Calculated properties

With DFT-PBEsol, we obtain for Mn4YLaSi4 (#65) (remark: without LO-TO splitting) a highest zone-center phonon frequency of 398 cm-1.

Calculations on MnPtPd2 (P4/mmm) with PET-OMat-S (machine-learned potential) (remark: without LO-TO splitting) yield a highest zone-center phonon frequency of 209 cm-1.

With PET-OMat-S (machine-learned potential), we obtain for SnSi6C3Ge4 (#8) (remark: without LO-TO splitting) a highest zone-center phonon frequency of 758 cm-1.

With r²SCAN+D3(BJ), we obtain for C6H4ClNO2 (P1) (at 6 GPa) (remark: without LO-TO splitting) a highest zone-center phonon frequency of 3271 cm-1.

Calculations on LiRhSe2 (R-3m) with MACE-MPA-0 (machine-learned potential) (remark: without LO-TO splitting) yield a highest zone-center phonon frequency of 215 cm-1.

Calculations on krypton (#194) (-1% uniaxial strain along [1-100]) with HSE06+D3 (remark: without LO-TO splitting) yield a highest zone-center phonon frequency of 39 cm-1.

With DFT-HSE06, we obtain for Sc2PbSb (Cmcm) (remark: without LO-TO splitting) a highest zone-center phonon frequency of 227 cm-1.

Calculations on Re2V (#227) with MACE-MPA-0 (machine-learned potential) (remark: without LO-TO splitting) yield a highest zone-center phonon frequency of 277 cm-1.